AlZr3N2 [P63/mmc] by DFT-r2SCAN -> partial DOS of Al 3p states at EF per eV and Al atom 0.10, partial DOS of Zr 4d states at EF per eV and Zr atom 0.64, partial DOS of N 2p states at EF per eV and N atom 0.089
YCuAu4Zn2 [#166] by DFT-r2SCAN -> partial DOS of Y 4d states at EF per eV and Y atom 0.84, partial DOS of Cu 3d states at EF per eV and Cu atom 0.10, partial DOS of Au 5d states at EF per eV and Au atom 0.080, partial DOS of Zn 3d states at EF per eV and Zn atom 0.006
Rb3PaNp2Te6 [C2/m] by r2SCAN+rVV10 -> partial DOS of Pa 6d states at EF per eV and Pa atom 0.49, partial DOS of Pa 5f states at EF per eV and Pa atom 2.77, partial DOS of Np 6d states at EF per eV and Np atom 0.61, partial DOS of Np 5f states at EF per eV and Np atom 0.36, partial DOS of Te 5s states at EF per eV and Te atom 0.004, partial DOS of Te 5p states at EF per eV and Te atom 0.048
Cr2Pt9Ge [#123] by DFT-r2SCAN -> partial DOS of Cr 3d states at EF per eV and Cr atom 1.51, partial DOS of Pt 5d states at EF per eV and Pt atom 0.97, partial DOS of Ge 4s states at EF per eV and Ge atom 0.057, partial DOS of Ge 4p states at EF per eV and Ge atom 0.16
Mg4Cu3 [P6/mmm] by DFT-r2SCAN -> partial DOS of Cu 3d states at EF per eV and Cu atom 0.069
MgNbFe4 [#216] by DFT-r2SCAN -> partial DOS of Nb 4d states at EF per eV and Nb atom 0.37, partial DOS of Fe 3d states at EF per eV and Fe atom 0.27
MnCrN2 [#122] by DFT-r2SCAN -> partial DOS of Mn 3d states at EF per eV and Mn atom 0.12, partial DOS of Cr 3d states at EF per eV and Cr atom 0.24, partial DOS of N 2p states at EF per eV and N atom 0.074
PdPtAu4 [#38] by DFT-r2SCAN -> partial DOS of Pd 4d states at EF per eV and Pd atom 0.31, partial DOS of Pt 5d states at EF per eV and Pt atom 0.48, partial DOS of Au 5d states at EF per eV and Au atom 0.096
RbOsIrP2 [#119] by DFT-r2SCAN -> partial DOS of Os 5d states at EF per eV and Os atom 0.41, partial DOS of Ir 5d states at EF per eV and Ir atom 0.27, partial DOS of P 3p states at EF per eV and P atom 0.18
Sc5Zr4 [#139] by DFT-r2SCAN -> partial DOS of Sc 3d states at EF per eV and Sc atom 0.83, partial DOS of Zr 4d states at EF per eV and Zr atom 1.15
Pd6PtGe [#65] by DFT-r2SCAN -> partial DOS of Pd 4d states at EF per eV and Pd atom 0.75, partial DOS of Pt 5d states at EF per eV and Pt atom 1.58, partial DOS of Ge 4s states at EF per eV and Ge atom 0.14, partial DOS of Ge 4p states at EF per eV and Ge atom 0.22
Sr5SnGe2 [#140] by DFT-r2SCAN -> partial DOS of Sr 4d states at EF per eV and Sr atom 0.070, partial DOS of Sn 5s states at EF per eV and Sn atom 0.001, partial DOS of Sn 5p states at EF per eV and Sn atom 0.045, partial DOS of Ge 4s states at EF per eV and Ge atom 0.002, partial DOS of Ge 4p states at EF per eV and Ge atom 0.21